Calculated properties

formula  symmetry  system  functional  result
Hf$_3$O$_3$N$_2$  Cmcm  -  DFT-r2SCAN  elongation of the equilibrium shape 1.11; flatness of the equilibrium shape 1.03; share of the equilibrium shape on its main form of face 42 %; mean surface energy of the equilibrium shape 1.26 J/m²; formation energy of a 5 nm particle -2.812 eV per atom; sphericity of the equilibrium shape 0.88
Sr3Sn4As5  P-3m1  -  r2SCAN+rVV10  bulk modulus 47 GPa
LiBaAs  P6$_3$/mmc  -  DFT-r2SCAN  energy of formation -1.18 eV per atom
KBaScWO6  P4/nmm  -  DFT-r2SCAN  shear modulus 96 GPa; Young's modulus 240 GPa
Mg$_2$Sc$_2$Hf$_2$O$_9$  P$\bar{3}$c1  -  DFT-HSE06  net moment 0.00 μB per atom
MgZn3Se4  P-43m  interstitial H  r2SCAN, against HSE06's band edges  defect's donor level, below the conduction-band bottom 0.90 eV; defect's deepest level, from the nearer band edge 0.90 eV; defect's acceptor level, above the valence-band top 1.73 eV; formation energy of interstitial H⁺ at the valence-band top 0.57 eV
RhIrP  P4/nmm  (111) slab  DFT-r2SCAN  work function 5.02 eV
Sr$_8$Cu$_4$(AsO$_4$)$_7$(CO$_3$)F  Pm  -  r2SCAN+U  largest atomic moment 0.71 μB; magnetisation 0.00 T; lead of parallel spins over the best other order -14 meV per magnetic atom
CsCu$_4$As$_2$  R$\bar{3}$m  -  r2SCAN+rVV10  density 6.67 g/cm³; energy above competing phases 11 meV/atom; cohesive energy 3.56 eV/atom; states at Fermi level 0.27 per eV per atom
Ag$_2$W$_2$O$_7$ (silver pyrotungstate)  Fd$\bar{3}$m  -  DFT-r2SCAN  shear modulus 109 GPa; Young's modulus 273 GPa
LaRu$_2$AsN  Cmcm  -  DFT-r2SCAN  bulk modulus 173 GPa
Ti$_2$CN  R$\bar{3}$m  (10$\bar{1}$4) slab, slab: large  BEEF-vdW, on RPBE's structures  adsorption energy of H by BEEF-vdW 0.13 eV